Q: What does r2SCAN meta-GGA give for PtAu (R-3m, No. 166)?
A: The basal-plane ρλ is 7.500 10⁻¹⁶ Ω m² and the ρλ product along [001] is 11.98 10⁻¹⁶ Ω m².

Task: estimate the r2SCAN meta-GGA result for YAg₂Zn₂ (I4/mmm, No. 139).
Answer: lowest zone-center optical phonon frequency (negative if imaginary) 94.27 cm⁻¹

Task: estimate the HSE06 hybrid DFT result for BaIn₂Ga₂ (I4/mmm, No. 139) (biaxial ε_∥ = +1.2%, (110) plane).
Answer: density of states N(E) averaged over approximately E_F ± 0.2 eV 0.220 states/eV per atom, strain energy per atom 2.181 meV per atom and average in-plane stress (σ_xx + σ_yy)/2 (tensile > 0) 1.065 GPa

Q: What does PET-OMat-S (machine-learned potential) give for Ag₄InGa₃Sb₄ (Pm, No. 6)?
A: The E_form is 0.06 eV atom⁻¹.

Q: What does vdW-DF2 give for Mg₄ZnCdSe₆ (C2/m, No. 12)?
A: The E_form is -1.01 eV atom⁻¹.

Q: What does DFT (PBEsol) give for ZrNb (Fd-3m, No. 227)?
A: The density of states N(E) averaged over approximately E_F ± 0.2 eV is 1.705 states/eV per atom and the average v_F is 4.202 10⁵ m/s.

Q: What does DFT (PBEsol) give for ZrIr₂Cu (P4/mmm, No. 123)?
A: The B_0 is 242 GPa.

Task: estimate the HSE06 hybrid DFT result for ordered MgS₀.₂Te₀.₈ (R3m, No. 160).
Answer: calculated electronic band gap 2.72 eV

Task: estimate the AM05 result for Co3NiV2Si6 (Fmm2).
Answer: E_form -0.55 eV atom⁻¹

Q: What does HSE06 hybrid DFT give for RbFeSe₂ (C2/c, No. 15) (biaxial ε_∥ = +1.6%, (010) plane)?
A: The highest zone-center phonon frequency of the computed cell is 297.4 cm⁻¹, the maximum spin magnetic moment on a single atom is 3.754 μB, the strain energy per atom is 1.903 meV per atom and the average in-plane stress (σ_xx + σ_yy)/2 (tensile > 0) is 0.588 GPa.
As measured, unstrained RbFeSe2 (C2/c) has an ordered moment of 2.66 μB (for Fe, moment perpendicular to chain).

Q: What does AK13 give for CaAg₂Se₂ (P-3m1, No. 164) (with the lattice vectors of SrAg₂Se₂)?
A: The calculated minimum direct band gap is 1.873 eV.

Q: What does r2SCAN meta-GGA give for Ag₂CuAsTe₄ (I-4, No. 82) (+2% biaxial strain parallel to (110), zero out-of-plane strain)?
A: The lowest zone-center optical phonon frequency (negative if imaginary) is 28.53 cm⁻¹.

Q: What does LDA+U give for GdAlO₃ (R-3c, No. 167)?
A: The maximum spin magnetic moment on a single atom is 6.864 μB.
When GdAlO3 (Pnma) is measured, the ordered moment is 6.1 μB (for Gd, below 0.83 of the Néel temperature, neutron diffraction).

Task: estimate the r2SCAN meta-GGA result for Li₃PTeSe₃ (Cm, No. 8) (+1.5% biaxial strain parallel to (100), zero out-of-plane strain).
Answer: lowest zone-center optical phonon frequency (negative if imaginary) 48.36 cm⁻¹, mean clamped-ion dielectric constant 5.062 and zero-frequency electronic refractive index (directional average) 2.250

Task: estimate the PET-OMat-S+D3(BJ) (machine-learned potential) result for Bi₄S₄I₃Cl (Cm, No. 8) (remark: without LO-TO splitting).
Answer: top zone-centre optical mode 251 cm⁻¹

Task: estimate the SCAN result for Fe₄AlGa₃Ge₄ (I4mm, No. 107) (remark: doubtful: it includes the strain energy of another functional's geometry).
Answer: enthalpy of mixing ΔH_mix from the P4/nmm end members FeAlGe and FeGaGe -0.296 meV per atom

Task: estimate the EAM (force field) result for Ti3AuAl2 (P4/mmm).
Answer: lowest zone-center optical phonon frequency (negative if imaginary) 50.63 cm⁻¹

Task: estimate the Hartree-Fock result for Au2HgCl2Br2 (C2) (on the lattice of Ag2HgCl2Br2).
Answer: calculated minimum direct band gap 10.07 eV

Task: estimate the HLE17 result for PdAu2Zn2 (R-3m) (-1% biaxial strain in the (0001) plane).
Answer: density of states N(E) averaged over approximately E_F ± 0.2 eV 0.236 states/eV per atom

Q: What does PET-OMat-S (machine-learned potential) give for Ga₂AlSb₂As (Imm2, No. 44)?
A: The Hill shear modulus is 31.35 GPa, the polycrystalline Young's modulus (Hill) is 77.73 GPa, the VRH Poisson's ratio is 0.240, the empirically estimated Vickers hardness is 4.733 GPa, the longitudinal acoustic velocity (polycrystalline average) is 4.353 km/s and the polycrystalline transverse sound velocity is 2.547 km/s.

Task: estimate the r2SCAN meta-GGA result for K₂GaScO₄ (P2/m, No. 10) (remark: without LO-TO splitting).
Answer: top zone-centre optical mode 569 cm⁻¹

Task: estimate the r2SCAN meta-GGA result for HgZn₃S₃Te (R3m, No. 160) (under uniaxial strain of -0.8% in the [1-100] direction) (remark: doubtful: the cells may differ in a second way, such as a distortion that only some of them made, so their differences needn't come from the stated change).
Answer: strain energy per atom -0.257 meV per atom and stress along the uniaxial loading direction (positive for tension) -0.135 GPa

Q: What does HSE06 hybrid DFT give for La₂W₄SiGe₃C₂ (I4mm, No. 107) (under uniaxial strain of +0.8% in the [110] direction)?
A: The calculated electronic band gap is 0.00 eV.

Task: estimate the HSE06 hybrid DFT result for Sc2HfZn (P4/mmm).
Answer: B_0 79 GPa